First-principles data

At the r²SCAN with the gap of HSE06, with independent particles level, AuGeP (R3m) shows a k_film(248 nm) of 2.75 and an optical constant n of the film at a wavelength of 248 nm of 2.62.

According to r²SCAN with the gap of HSE06, with independent particles, tetragonal SrAg₂SiSe₄ (I4̄2m, no. 121) has a k_film(248 nm) of 1.39 and an optical constant n of the film at a wavelength of 248 nm of 2.78.

At the r²SCAN with the gap of HSE06, with independent particles level, monoclinic Li₂Ba₄SrGa₂P₄H₂S₂ (Pc, no. 7) shows a k_film(248 nm) of 1.55 and an optical constant n of the film at a wavelength of 248 nm of 2.59.

According to r²SCAN with the gap of HSE06, with independent particles, WO3 (R-3c) has a k_film(248 nm) of 1.52 and an optical constant n of the film at a wavelength of 248 nm of 2.43.